Simulation summary

compound & symmetry & case & theory & remark & result \\
\hline
Al2B5N4As3 & R3m & - & r²SCAN+rVV10 & - & density of states within about 0.4 eV of the Fermi level 0.112 states/eV per atom \\
Ti2ZrSe5Te & P3m1 & -3% (0001) biaxial strain & DFT (r2SCAN) & - & density of states within about 0.2 eV of the Fermi level 0.252 states/eV per atom \\
Cs2NaTiCl6 & Fm-3m & at p = 6 GPa & DFT (r2SCAN) & doubtful: the run may have ended in a false, metastable or unconverged electronic or spin state & calculated band gap 0.00 eV \\
ZrTaNb & P3m1 & - & DFT (PBEsol) & doubtful: two programs disagree under PBEsol & refractive index at 589 nm 2.214 \\
TiMoIr4Ag2 & P-4m2 & - & SevenNet-0 (machine-learned potential) & - & shear modulus (Hill average) 52.15 GPa; Young's modulus (Hill average) 145.8 GPa; elastic constant C11 298.7 GPa; elastic constant C12 233.6 GPa; elastic constant C13 204.2 GPa; elastic constant C33 277.2 GPa \\
InScN2 & Pmc21 & using the InGaN2 cell parameters & DFT (PBEsol) & - & mean electron mass 0.39 m_e \\
TiPd2 & I4/mmm & at p = 10 GPa & DFT (PBEsol) & - & volume 14.2 Å³/atom \\
MgNi2Ga & P42/mmc & - & SOGGA & - & volume 12.6 Å³/atom \\